Calculated properties

crystal	case	theory	remark	log10(R_W(110)/R_HfO₂) for uptake at 150 °C	log10(R_W(110)/R_HfO₂) for uptake at 250 °C	log10(R_W(110)/R_HfO₂) for uptake at 350 °C
clean W(110) vs. amorphous HfO₂ with 6.7 OH/nm²	initial uptake of tetrakis(dimethylamido)hafnium after the inhibitor thiophene (100 Pa; a layer with a one-molecule gap in each cell wherever it stays), 10 Pa precursor partial pressure	transition-state theory on rev-vdW-DF2//r²SCAN+rVV10 (no better than guessing on published processes)	this method missed its lab check on sticking probabilities; first steps on ideal surfaces, not a film's selectivity; one patch of a glass that a learned potential made; this approach missed its lab check on selectivity; uptake on W(110) is rough	-6.1	-7.0	-7.4